Calculated properties

According to harmonic transition-state theory on rev-vdW-DF2, the reaction Ru(Cp)* + O* → Ru* + cyclo[CH(O)CHCHCHCH]* on Ru(0001) (remark: this method missed its lab check on barriers; the saddle is only one stage's, and another may be higher; DFT didn't follow the whole path) has a log10 of the forward rate constant in s⁻¹ (200 °C, per site at unit coverages) of -13.4, a log10 of the forward rate constant in s⁻¹ (300 °C, per site at unit coverages) of -9.2, a log10 of the forward rate constant in s⁻¹ (400 °C, per site at unit coverages) of -6.2 and a log10 of the backward rate constant in s⁻¹ (300 °C, per site at unit coverages) of 4.8.
According to harmonic transition-state theory on RPBE//rev-vdW-DF2, the dissociation of adsorbed C2H4 into adsorbed CH2CH and H on O-precovered Mo(110) (8.0 O atoms per nm²) (1.12 nm² of surface per periodic cell) (remark: the layer rearranges into a higher form than its reference, and a lower one may exist) has a log10 of the forward rate constant in s⁻¹ (200 °C) of 6.3, a log10 of the forward rate constant in s⁻¹ (300 °C) of 7.5, a log10 of the forward rate constant in s⁻¹ (400 °C) of 8.3 and a log10 of the backward rate constant in s⁻¹ (300 °C, per site at unit coverages) of 8.0.